diamond cubic Si, Zn_Si defect, charge 0, spin 1, about C3v symmetry, nucleus: Si with 4 Si at 2.35 to 2.37 Å, 3.84 Å from the atom with the most spin, mean of 6 alike by PBEsol on HSE06 geometries (remark: the ground state is unsure; sensitive to the k-mesh) -> net spin on the atom (in its Voronoi cell) 0.034 electrons
β-Si3N4, nearest-neighbor V_N–Ge_Si pair, N sublattice position coordinated by 3 Si atoms, mean separation 1.74 Å, total spin magnetization 1 μB (charge state -2), 0 μB (charge state -3), metastable state of the -3 defect by r2SCAN (remark: this method missed its lab check) -> transition level above valence band (-2/-3) 4.25 eV, transition level below conduction band (-2/-3) 0.73 eV
gaseous TaCl(OH), name: chloro(hydroxo)tantalum by binary-encounter-Bethe (BEB) theory on Hartree-Fock orbitals with an ωB97M-V threshold (remark: not checked against measurements; Hartree-Fock's electronic state may differ from DFT's; a ground state's spin is unsure) -> total electron-impact ionization cross section at 8 eV 0.0751 Å², total electron-impact ionization cross section at 10 eV 0.584 Å², total electron-impact ionization cross section at 12 eV 1.19 Å², total electron-impact ionization cross section at 15 eV 2.60 Å², total electron-impact ionization cross section at 20 eV 4.99 Å², total electron-impact ionization cross section at 30 eV 7.87 Å²
InGaZnO4 (amorphous, quench rate = 270 K/ps), O atom (of a hydroxyl; neighbours Ga at 1.91 Å (which has 3 O), In at 2.31 Å (6 O), In at 2.44 Å (5 O); H at 1.016 Å; 1.02 Å from the defect) at interstitial H (charge -1; as a hydroxyl; nearest metals Ga at 2.3 Å, Ga at 2.6 Å, In at 2.9 Å, Ga at 2.9 Å and Zn at 3.0 Å) by r2SCAN (remark: such values missed their lab check; a learned potential made the glass; metals trap two of the electrons, and in HSE06 such forms are almost never as stable as charge +1; includes a lasting rearrangement of the glass) -> quadrupole coupling C_Q of ¹⁷O 4.89 MHz, field-gradient asymmetry η 0.64
RhCl(PF3)2* + Al* -> Rh(PF3)2* + AlCl* on Rh (211) by RPBE//rev-vdW-DF2 (remark: a bond is so stretched that an adsorbate may be little more than its pieces; the barrier may be far too high, as the path may not begin at the reactant's lowest pose; only an estimate, as no saddle converged) -> activation barrier from the separately adsorbed reactants 0.42 eV
hydroxylated monoclinic HfO2(001) surface (7.6 bridging OH/nm²), surface Hf atom (bonded to 6 O, and to O of the adsorbate; 1.1 Å below the adsorbate-free surface's top heavy atom) beside the adsorbed product of the step O-Hf(NEtMe)3* + H2O → O-Hf(NEtMe)2(OH)* + HNEtMe (earlier: Hf(NEtMe)4 binds at O-H and loses NEtMe as HNEtMe), coverage 0.95 × 10¹⁴ cm⁻² by HSE06 ΔSCF on r²SCAN+rVV10 geometries (remark: its lab check passed, but had no case like this; its calibration, in a metal, may not carry over; the product may have lower forms; less sure for a transition metal in a compound) -> core-level Hf 4f7/2 binding energy (from the vacuum level of the adsorbate-free surface, calibrated to one measured line) 21.30 eV
gaseous Ga(CH3)2Cl by ωB97X-D3(BJ) -> dipole moment 2.94 D
IrF6···HI precursor complex on the gas-phase protolysis pathway to IrF5I + HF, multiplicity = 4 by PBE0-D3(BJ)//ωB97X-D3(BJ) (remark: not checked against measurements; strong spin-orbit coupling is left out) -> enthalpy at 298 K relative to the separated reactants 5.9 kJ/mol
a-In–Ga–Zn–O with cation ratio In:Ga:Zn = 1:1:4, In atom (bonded to 5 O; 2.77 Å from the defect) at an O vacancy (charge 0; the missing O was bonded to 1 In, 1 Ga and 1 Zn; nearest metals Ga at 1.4 Å, Zn at 1.5 Å, In at 2.8 Å, Ga at 3.3 Å and Zn at 3.5 Å) by HSE06 on r²SCAN geometries (remark: such values missed their lab check, which had only other elements; a learned potential made the glass) -> quadrupole coupling C_Q of ¹¹⁵In -111 MHz
SiO2 (amorphous), one He atom by transition-state theory on PBE0-D3(BJ) on r²SCAN+rVV10 geometries (remark: not checked against measurements; a learned potential made the glass; uncertain by an order of magnitude or more) -> log10 of the permeability in mol/(m s Pa) (dilute gas, 25 °C, median over 5 cells) -16.4, log10 of the permeability in mol/(m s Pa) (dilute gas, 200 °C, median over 5 cells) -15.2, log10 of the permeability in mol/(m s Pa) (dilute gas, 400 °C, median over 5 cells) -14.5, log10 of the permeability in mol/(m s Pa) (dilute gas, 900 °C, median over 5 cells) -13.8
cristobalite-like GeSe2 [I-42d, tetragonal], Cr_Ge defect by HSE06 (remark: this method missed its lab check on levels) -> emission width at 300 K (electron capture at charge 0) 0.36 eV
the first intermediate in the aqueous cleavage of the Si-H bond of Si(NH2)3-H (a cluster model of hydrogen-rich nitride or polysilazane) by water, 3 further explicit waters, in pure water, associative path; at this point: adduct by ωB97M-V/SMD//B3LYP-D4 -> Si-H Wiberg bond order (bond to the leaving group) 0.82, intrinsic atomic orbital charge on the central Si 1.52 e, intrinsic atomic orbital charge on the leaving H -0.25 e, Si-O Wiberg bond order (new bond) 0.58
HCl adsorbed on fluorinated bixbyite Y2O3(111), with 3.1 bridging F per nm², coverage 0.52 per nm², reacted: split into Cl (on Y) and H (on O), 1 Cl-H bond opened by rev-vdW-DF2//r²SCAN+rVV10 (remark: not checked against measurements; other products may be lower) -> reactive adsorption energy from the gas (negative if exothermic) -2.47 eV
free-standing ZrO2 slab (parent phase: tetragonal P42/nmc, orientation: (112), cation layers: 4), indices defined for lattice constants 3.6, 3.6, 5.2 Å, nothing adsorbed by r²SCAN+rVV10 (remark: not checked against measurements; the film left that phase as it relaxed, and what it became depends on the search) -> mean bond length of O bound to 3 cations (at the surface) 2.15 Å, mean Bader charge of O bound to 3 cations (at the surface) -1.31 e
a-In–Ga–Zn–O with cation ratio In:Ga:Zn = 1:2:1, Ga atom (bonded to 5 O at 1.83 to 2.14 Å), no defects, quench #3 by r²SCAN with semicore states (remark: such values missed their lab check; a learned potential made the glass) -> quadrupole coupling C_Q of ⁷¹Ga -27.7 MHz
gaseous CClBr, name: bromochloromethylene by ωB97M-V//ωB97X-D3(BJ) -> C 2p share of the extra electron's orbital in the relaxed anion 75 %, Cl 3p share of the extra electron's orbital in the relaxed anion 11 %, Br 4p share of the extra electron's orbital in the relaxed anion 10 %, root-mean-square radius of the extra electron's orbital in the relaxed anion 1.6 Å
amorphous In-Ga-Zn oxide (In:Ga:Zn = 1:1:2), Zn atom (bonded to 4 O and 1 H; to 4 O without the defect; 1.83 Å from the defect) at interstitial H (charge -1; as H on metal; nearest metals Zn at 1.7 Å, Zn at 1.8 Å, Ga at 2.2 Å, Zn at 2.9 Å and Zn at 3.1 Å) by r2SCAN (remark: such values missed their lab check; a learned potential made the glass; usually not the lowest form at this charge; includes a lasting rearrangement of the glass) -> quadrupole coupling C_Q of ⁶⁷Zn 26.6 MHz, field-gradient asymmetry η 0.56
aqueous-phase Si-N cleavage by HF + AcOH in Si(NHSiH3)3-NH2 (SiN cluster model), microsolvated by 3 additional H2O, c(preassociated etchant) = 1 mol/L, associative path by ωB97M-V/SMD//B3LYP-D4 (remark: this method missed its lab check) -> Gibbs energy of the reactant complex relative to the separated reactants (25 °C) -13.0 kJ/mol, Gibbs energy of the first transition state relative to the separated reactants (Si-F forms, 25 °C) 7.2 kJ/mol, Gibbs energy of the intermediate relative to the separated reactants (adduct, 25 °C) -46.6 kJ/mol, Gibbs energy of the second transition state relative to the separated reactants (Si-N breaks, 25 °C) -22.8 kJ/mol, Gibbs energy of the product complex relative to the separated reactants (25 °C) -70.2 kJ/mol
sapphire (Al2O3), V_Al defect, charge +2, spin 3/2, about C1 symmetry, nucleus: O with 1 O at 1.48 Å and 2 Al at 2.07 to 2.08 Å, 2.71 Å from the atom with the most spin by HSE06 (remark: a lower, rearranged state exists; the state is in doubt) -> net p spin on the atom (in its PAW sphere) 0.052 electrons
an O vacancy in amorphous In-Ga-Zn oxide (In:Ga:Zn = 2:3:1), 174-atom sample no. 3 by DD-PBE0 (remark: a learned potential made the glass; not checked against measurements) -> transition level below conduction band (+2/0, between each charge's most stable site) 0.35 eV
perovskite-structured SrTiO3, (111) film at +2% biaxial strain, space group Cc, pseudocubic axes a ≤ b ≤ c by r²SCAN+rVV10 (remark: not checked against measurements; functionals give different space groups; the cell is polar, so this may be a frozen ferroelectric's response; omits the quantum motion that keeps real SrTiO3 non-polar) -> ionic polarization from formal charges 20.3 μC/cm²
gas-phase reaction InMe2(NSi2H6) → InMe2 + NSi2H6, NSi2H6: disilylamido by ωB97M-V//PBE0-D3(BJ) (remark: not checked against measurements) -> bond dissociation enthalpy at 298 K 362.8 kJ/mol, Gibbs energy of reaction at 298 K and 1 bar 305 kJ/mol, Gibbs energy of reaction at 500 K and 1 bar 264 kJ/mol, Gibbs energy of reaction at 700 K and 1 bar 224 kJ/mol
anatase TiO2, (100) film at -3% biaxial strain, space group Imma by DD-PBE0 on r²SCAN+rVV10 geometries (remark: not checked against measurements; its symmetry isn't settled) -> calculated band gap 3.48 eV
amorphous In-Zn oxide (In:Zn = 1:2), H atom (neighbours Zn at 1.68 Å (which has 4 O), In at 2.39 Å (5 O); nearest O at 2.44 and 2.60 Å) with the most spin in its sphere at interstitial H (charge 0; as H on metal; nearest metals Zn at 1.7 Å, In at 2.4 Å, Zn at 2.8 Å, In at 2.9 Å and Zn at 3.1 Å) by LAK on r²SCAN geometries (remark: a learned potential made the glass; the structure isn't a minimum in HSE06; this form is never the stable one in HSE06) -> isotropic ¹H hyperfine coupling 703 MHz, principal ¹H hyperfine value (smallest in size) 701 MHz, principal ¹H hyperfine value (middle in size) 703 MHz, principal ¹H hyperfine value (largest in size) 705 MHz